First-principles data

At the PBEsol level, TiHf$_{2}$O$_{6}$ in P$\bar{3}$1m shows a hole conductivity effective mass (directional harmonic mean) of 0.776 m_e, a Voigt–Reuss–Hill shear modulus of 113.4 GPa, an E$_{Hill}$ of 289.6 GPa, a second-order elastic constant C$_{11}$ of 394.4 GPa and a second-order elastic constant C$_{12}$ of 178.9 GPa.